{"compound": "AuBaSiGe2", "space_group": "I4mm", "method": "r2SCAN", "density of states within about 0.2 eV of the Fermi energy [states/eV per atom]": 0.228, "free-carrier plasma energy averaged over all directions [eV]": 4.951, "in-plane Drude plasma frequency [eV]": 5.791, "ωp ∥ c [eV]": 2.540, "product of resistivity and electron mean free path, averaged over directions [10⁻¹⁶ Ω m²]": 19.56, "basal-plane ρλ [10⁻¹⁶ Ω m²]": 14.80}
{"compound": "CuRhIr2", "space_group": "I-4m2", "system": "lattice parameters set to Ir2RhPt values", "method": "LDA", "density of states within about 0.2 eV of the Fermi energy [states/eV per atom]": 1.081, "average electron speed at the Fermi level [10⁵ m/s]": 3.506}
{"compound": "CsCl-type RhMn", "method": "PBEsol+SOC", "density of states within about 0.2 eV of the Fermi energy [states/eV per atom]": 0.794, "highest spin magnetic moment among all atomic sites [μB]": 3.442, "maximum absolute site-resolved orbital moment m_orb [μB]": 0.025, "measured": "RhMn (tetragonal CuAu (L1_0) type, P4/mmm): ordered moment = 2.3 μB (for Mn, 77 K, neutron diffraction)"}
{"compound": "Nb2MoRh", "space_group": "Fm-3m", "method": "HSE06", "density of states within about 0.2 eV of the Fermi energy [states/eV per atom]": 0.841, "average electron speed at the Fermi level [10⁵ m/s]": 3.915}
{"compound": "AgCoZr4", "space_group": "P4/mmm", "method": "PBEsol+SOC", "density of states within about 0.2 eV of the Fermi energy [states/eV per atom]": 0.687, "highest spin magnetic moment among all atomic sites [μB]": 0.836, "maximum absolute site-resolved orbital moment m_orb [μB]": 0.043}
{"compound": "AlGaNSb", "space_group": "P3m1", "method": "r2SCAN+rVV10", "density of states within about 0.2 eV of the Fermi energy [states/eV per atom]": 0.257}
{"compound": "CdCa4Ba", "space_group": "P4/mmm", "method": "r2SCAN", "density of states within about 0.2 eV of the Fermi energy [states/eV per atom]": 1.076}
{"compound": "AlWNbTi", "space_group": "P4mm", "system": "pressurized to 5 GPa", "method": "r2SCAN", "density of states within about 0.2 eV of the Fermi energy [states/eV per atom]": 0.520, "average electron speed at the Fermi level [10⁵ m/s]": 2.855}
{"compound": "TiHf2Se3Te3", "space_group": "P3m1", "system": "ε_[11-20] = +3%, uniaxial", "method": "HSE06+D3(BJ)", "density of states within about 0.2 eV of the Fermi energy [states/eV per atom]": 0.164, "elastic strain energy [meV per atom]": 6.190, "uniaxial stress (+ tensile, − compressive) [GPa]": 2.699}
{"compound": "Nb2N", "space_group": "P63/mmc", "method": "PBEsol", "density of states within about 0.2 eV of the Fermi energy [states/eV per atom]": 0.523, "free-carrier plasma energy averaged over all directions [eV]": 4.422, "in-plane Drude plasma frequency [eV]": 5.019, "ωp ∥ c [eV]": 2.875, "product of resistivity and electron mean free path, averaged over directions [10⁻¹⁶ Ω m²]": 11.38, "basal-plane ρλ [10⁻¹⁶ Ω m²]": 8.823}
{"compound": "Ni4PdPt", "space_group": "F-43m", "method": "HSE06", "density of states within about 0.2 eV of the Fermi energy [states/eV per atom]": 0.408, "spin polarisation in the vicinity of the Fermi level [%]": -53.85, "highest spin magnetic moment among all atomic sites [μB]": 0.888}
{"compound": "TaRhZn2", "space_group": "P4mm", "method": "HSE06", "density of states within about 0.2 eV of the Fermi energy [states/eV per atom]": 0.187, "average electron speed at the Fermi level [10⁵ m/s]": 3.612}
{"compound": "BaTeSe2", "space_group": "P4mm", "system": "+1% biaxial strain in the (001) plane", "method": "WC", "remark": "doubtful: the k-points may have missed a band edge, or a crossing of bands", "density of states within about 0.2 eV of the Fermi energy [states/eV per atom]": 0.065}
{"compound": "cubic Laves phase Cr2Nb", "method": "PBEsol", "density of states within about 0.2 eV of the Fermi energy [states/eV per atom]": 1.168}
{"compound": "InB4P3As2", "space_group": "R3m", "system": "pressurized to 6 GPa", "method": "HSE06", "density of states within about 0.2 eV of the Fermi energy [states/eV per atom]": 0.108}
{"compound": "AlNi2Nb", "space_group": "P4/mmm", "system": "lattice parameters set to NbPd2Al values", "method": "r2SCAN+rVV10", "density of states within about 0.2 eV of the Fermi energy [states/eV per atom]": 0.831, "average electron speed at the Fermi level [10⁵ m/s]": 3.657, "free-carrier plasma energy averaged over all directions [eV]": 5.377, "in-plane Drude plasma frequency [eV]": 5.767, "ωp ∥ c [eV]": 4.499, "product of resistivity and electron mean free path, averaged over directions [10⁻¹⁶ Ω m²]": 8.235}
{"compound": "Ti2Se3", "space_group": "R-3c", "method": "LDA", "density of states within about 0.2 eV of the Fermi energy [states/eV per atom]": 0.810}
{"compound": "AlIrZn2", "space_group": "I-4m2", "method": "WC", "density of states within about 0.2 eV of the Fermi energy [states/eV per atom]": 0.308, "average electron speed at the Fermi level [10⁵ m/s]": 5.986}
{"compound": "AlPt6Ta", "space_group": "P4/mmm", "method": "r2SCAN+SOC", "density of states within about 0.2 eV of the Fermi energy [states/eV per atom]": 0.186}
{"compound": "Ta2TiZrSi2", "space_group": "P4mm", "method": "r2SCAN-L", "density of states within about 0.2 eV of the Fermi energy [states/eV per atom]": 0.473}
{"compound": "AgAu2Cu2", "space_group": "C2/c", "system": "(001) biaxial strain, ε = +1.5%", "method": "HSE06", "density of states within about 0.2 eV of the Fermi energy [states/eV per atom]": 0.236, "elastic strain energy [meV per atom]": 3.233, "direction-averaged in-plane stress σip (positive for tension) [GPa]": 2.218}
{"compound": "HfMoB2", "space_group": "Amm2", "method": "LDA", "density of states within about 0.2 eV of the Fermi energy [states/eV per atom]": 0.161, "average electron speed at the Fermi level [10⁵ m/s]": 4.208}
{"compound": "Rh2BaO6", "space_group": "P-31m", "system": "lattice parameters set to CaRh2O6 values", "method": "MS1", "density of states within about 0.2 eV of the Fermi energy [states/eV per atom]": 0.365}
{"compound": "PdScGe", "space_group": "P-62m", "system": "lattice parameters set to TiPdGe values", "method": "AM05", "density of states within about 0.2 eV of the Fermi energy [states/eV per atom]": 0.607}